Simulation summary

According to vdW-DF2, SnGe3 in R3m (+0.5% biaxial strain in the (0001) plane) has a density of states within about 0.2 eV of the Fermi level of 0.153 states/eV per atom, a mean Fermi velocity of 5.523 10⁵ m/s, an energy relative to the unstrained cell of 0.329 meV/atom and a mean in-plane stress, positive in tension of 0.425 GPa.

At the PBEsol level, ordered Ta2Ge0.5Si0.5N in No. 187 shows a density of states within about 0.2 eV of the Fermi level of 0.421 states/eV per atom, a shear modulus (Hill average) of 82.86 GPa, a Young's modulus (Hill average) of 222.7 GPa, an elastic constant C11 of 288.5 GPa, an elastic constant C12 of 203.3 GPa and an elastic constant C13 of 204.5 GPa.